First-principles data

Calculations on C11H9BrO4 [P21] with r2SCAN with spin–orbit coupling yield a valence spin splitting of 0.00 meV and a conduction spin splitting of 0.00 meV. With r2SCAN with spin–orbit coupling, we obtain for C18H10BF2N3 [P-1] a valence spin splitting of 0.00 meV, a valence spin splitting coefficient α of 0.00 eV Å, a conduction spin splitting of 0.00 meV and a conduction spin splitting coefficient α of 0.00 eV Å. With r2SCAN with spin–orbit coupling, we obtain for AgGeF5 [C2/c] a valence spin splitting of 0.00 meV, a valence spin splitting coefficient α of 0.00 eV Å, a conduction spin splitting of 0.00 meV and a conduction spin splitting coefficient α of 0.00 eV Å. Calculations on FrAgH2 [Fd-3m] with r2SCAN with spin–orbit coupling yield a valence spin splitting of 0.00 meV, a valence spin splitting coefficient α of 0.00 eV Å, a conduction spin splitting of 0.00 meV and a conduction spin splitting coefficient α of 0.00 eV Å. Calculations on BaAcNpO6 [P-31c] with r2SCAN with spin–orbit coupling yield a valence spin splitting of 0.00 meV, a valence spin splitting coefficient α of 0.00 eV Å, a conduction spin splitting of 0.00 meV and a conduction spin splitting coefficient α of 0.00 eV Å. Calculations on CoGaWO6 [P42nm] with r2SCAN with spin–orbit coupling yield a valence spin splitting of 0.00 meV, a conduction spin splitting of 0.00 meV and a conduction spin splitting coefficient α of 0.06 eV Å. Calculations on BaSnS2 [Pm] with r2SCAN with spin–orbit coupling yield a valence spin splitting of 13 meV, a valence spin splitting coefficient α of 0.42 eV Å and a conduction spin splitting of 84 meV. With r2SCAN with spin–orbit coupling, we obtain for C9H12O3S [P21] a valence spin splitting of 0.00 meV and a conduction spin splitting of 0.00 meV. With r2SCAN with spin–orbit coupling, we obtain for KRaCl3 [R-3] a valence spin splitting of 0.00 meV, a valence spin splitting coefficient α of 0.00 eV Å, a conduction spin splitting of 0.00 meV and a conduction spin splitting coefficient α of 0.00 eV Å. With r2SCAN with spin–orbit coupling, we obtain for SrCd(SeO3)2 [P21/c] a valence spin splitting of 0.00 meV, a valence spin splitting coefficient α of 0.00 eV Å, a conduction spin splitting of 0.00 meV and a conduction spin splitting coefficient α of 0.00 eV Å. Calculations on K3NaTh2O6 [C2/c] with r2SCAN with spin–orbit coupling yield a valence spin splitting of 0.00 meV, a valence spin splitting coefficient α of 0.00 eV Å, a conduction spin splitting of 0.00 meV and a conduction spin splitting coefficient α of 0.00 eV Å. Calculations on C18H14F4I2N4 [C2/m] with r2SCAN with spin–orbit coupling yield a valence spin splitting of 0.00 meV, a valence spin splitting coefficient α of 0.00 eV Å, a conduction spin splitting of 0.00 meV and a conduction spin splitting coefficient α of 0.00 eV Å. With r2SCAN with spin–orbit coupling, we obtain for NbSeSCl2 [P-1] a valence spin splitting of 0.00 meV, a valence spin splitting coefficient α of 0.00 eV Å, a conduction spin splitting of 0.00 meV and a conduction spin splitting coefficient α of 0.00 eV Å. Calculations on LiMo2O5(AsO4) [Pmmn] with r2SCAN with spin–orbit coupling yield a valence spin splitting of 0.00 meV, a valence spin splitting coefficient α of 0.00 eV Å, a conduction spin splitting of 0.00 meV and a conduction spin splitting coefficient α of 0.00 eV Å. Calculations on K2PoTeO6 [Fm-3m] with r2SCAN with spin–orbit coupling yield a valence spin splitting of 0.00 meV, a valence spin splitting coefficient α of 0.00 eV Å, a conduction spin splitting of 0.00 meV and a conduction spin splitting coefficient α of 0.00 eV Å. Calculations on K5(PO4)F2 [Amm2] with r2SCAN with spin–orbit coupling yield a valence spin splitting of 0.00 meV and a conduction spin splitting of 0.00 meV. Calculations on Hg2AsCl2 [C2/m] with r2SCAN with spin–orbit coupling yield a valence spin splitting of 0.00 meV, a valence spin splitting coefficient α of 0.00 eV Å, a conduction spin splitting of 0.00 meV and a conduction spin splitting coefficient α of 0.00 eV Å. Calculations on SrHfCl6 [R-3] with r2SCAN with spin–orbit coupling yield a valence spin splitting of 0.00 meV, a valence spin splitting coefficient α of 0.00 eV Å, a conduction spin splitting of 0.00 meV and a conduction spin splitting coefficient α of 0.00 eV Å. With r2SCAN with spin–orbit coupling, we obtain for Ga2SnF8 [P-3m1] a valence spin splitting of 0.00 meV, a valence spin splitting coefficient α of 0.00 eV Å, a conduction spin splitting of 0.00 meV and a conduction spin splitting coefficient α of 0.00 eV Å. With r2SCAN with spin–orbit coupling, we obtain for RaRe2O8 [P-3m1] a valence spin splitting of 0.00 meV, a valence spin splitting coefficient α of 0.00 eV Å, a conduction spin splitting of 0.00 meV and a conduction spin splitting coefficient α of 0.00 eV Å. Calculations on AsTe [C2] with r2SCAN with spin–orbit coupling yield a valence spin splitting of 33 meV, a valence spin splitting coefficient α of 0.28 eV Å and a conduction spin splitting of 130 meV. With r2SCAN with spin–orbit coupling, we obtain for Ce2SbON [I-4m2] a valence spin splitting of 0.00 meV and a conduction spin splitting of 79 meV. Calculations on CsZnScS3 [Cmcm] with r2SCAN with spin–orbit coupling yield a valence spin splitting of 0.00 meV, a valence spin splitting coefficient α of 0.00 eV Å, a conduction spin splitting of 0.00 meV and a conduction spin splitting coefficient α of 0.00 eV Å. Calculations on SrZnBe2F8 [C2/m] with r2SCAN with spin–orbit coupling yield a valence spin splitting of 0.00 meV, a valence spin splitting coefficient α of 0.00 eV Å, a conduction spin splitting of 0.00 meV and a conduction spin splitting coefficient α of 0.00 eV Å. Calculations on FrYS2 [P63/mmc] with r2SCAN with spin–orbit coupling yield a valence spin splitting of 0.00 meV, a valence spin splitting coefficient α of 0.00 eV Å, a conduction spin splitting of 0.00 meV and a conduction spin splitting coefficient α of 0.00 eV Å. Calculations on Fr2SiP2 [Ibam] with r2SCAN with spin–orbit coupling yield a valence spin splitting of 0.00 meV, a valence spin splitting coefficient α of 0.00 eV Å, a conduction spin splitting of 0.00 meV and a conduction spin splitting coefficient α of 0.00 eV Å. Calculations on Tl3Mg2Br7 [Cmmm] with r2SCAN with spin–orbit coupling yield a valence spin splitting of 0.00 meV, a valence spin splitting coefficient α of 0.00 eV Å, a conduction spin splitting of 0.00 meV and a conduction spin splitting coefficient α of 0.00 eV Å. With r2SCAN with spin–orbit coupling, we obtain for AgPdCl3 [C2/m] a valence spin splitting of 0.00 meV, a valence spin splitting coefficient α of 0.00 eV Å, a conduction spin splitting of 0.00 meV and a conduction spin splitting coefficient α of 0.00 eV Å. Calculations on melilite-type Y2Be2SiO7 with r2SCAN with spin–orbit coupling yield a valence spin splitting of 0.00 meV and a conduction spin splitting of 0.00 meV. Calculations on C8H5F3N2O [P-1] with r2SCAN with spin–orbit coupling yield a valence spin splitting of 0.00 meV, a valence spin splitting coefficient α of 0.00 eV Å, a conduction spin splitting of 0.00 meV and a conduction spin splitting coefficient α of 0.00 eV Å. With r2SCAN with spin–orbit coupling, we obtain for FrPN2 [C2/c] a valence spin splitting of 0.00 meV, a valence spin splitting coefficient α of 0.00 eV Å, a conduction spin splitting of 0.00 meV and a conduction spin splitting coefficient α of 0.00 eV Å. With r2SCAN with spin–orbit coupling, we obtain for NaBrO4·H2O [C2/c] a valence spin splitting of 0.00 meV, a valence spin splitting coefficient α of 0.00 eV Å, a conduction spin splitting of 0.00 meV and a conduction spin splitting coefficient α of 0.00 eV Å.